Simulation summary

Compound; Symmetry; System; Theory; Result
HfLa2O6Sr; P21/c, No. 14; shear strain of +1.2% between the [001] and [010] directions; MACE-MPA-0 (machine-learned potential); "E(ε) − E(0) 0.339 meV/atom; stress in shear 0.582 GPa"
As4S4TeSe; Imm2; -1.5% uniaxial strain along [100]; r2SCAN+D3(BJ); "E(ε) − E(0) 1.653 meV/atom; σ_uniaxial (tensile > 0) -1.210 GPa"